crystal & space group & method & volume per atom [Å³/atom] \\
\hline
O$_{5}$Ti$_{2}$Zn$_{2}$ & #8 & r2SCAN+U & 12.1 \\
BaSr2Tc3O9 & P63/mmc & HSE & 12.9 \\